r2SCAN predicts that the (10-11) face of LaPt2B [P6222, hexagonal] has a surface formation energy of 1.39 J m⁻².
r2SCAN predicts that the (110) face of CsCl-type nickel monosilicide (without spin polarization) has a surface formation energy of 0.53 J m⁻².
r2SCAN gives the (100) surface of Y4Ni2GaGe4 [C2/m] (no spin) a surface formation energy of 1.23 J m⁻².
r2SCAN gives the (313) surface of GaAl2N3 [Cm] a surface formation energy of 2.32 J m⁻².
r2SCAN gives the (100) face of Hg4Se3S [P-4m2, tetragonal] a surface formation energy of 0.21 J m⁻².
r2SCAN predicts that the (001) face of Ta3W [Immm, orthorhombic] has a surface formation energy of 2.89 J m⁻².
r2SCAN+rVV10 predicts that the (101) face of defect chalcopyrite zinc aluminum telluride has a surface formation energy of 0.59 J m⁻².
r2SCAN predicts that the (10-11) face of ScOsGe [P-62m, hexagonal] has a surface formation energy of 2.05 J m⁻².
r2SCAN predicts that the (311) face of Fe2TiIn [Fm-3m, cubic] has a surface formation energy of 1.80 J m⁻².
r2SCAN+rVV10 gives the (001) face of HfZr2N4 [Cmcm, orthorhombic] (remark: may be polar) a surface formation energy of 2.00 J m⁻².
r2SCAN predicts that the (011) face of MnFe14Al [Cmmm, orthorhombic] has a surface formation energy of 2.24 J m⁻².
r2SCAN+rVV10 gives the (001) surface of Ti2CuSb3 [P-4m2] a surface formation energy of 0.90 J m⁻².
r2SCAN predicts that the (100) face of AgMg2InS4 [Cm, monoclinic] (remark: may be polar) has a surface formation energy of 0.57 J m⁻².
r2SCAN gives the (11-1) surface of K3TbF6 [P21/c] a surface formation energy of 0.36 J m⁻².
r2SCAN predicts that the (10-12) face of SrAuAs [P63/mmc, hexagonal] has a surface formation energy of 0.70 J m⁻².
r2SCAN predicts that the (111) face of SrLa2O4 [Cmce, orthorhombic] (remark: perhaps lowered by a distortion) has a surface formation energy of 0.60 J m⁻².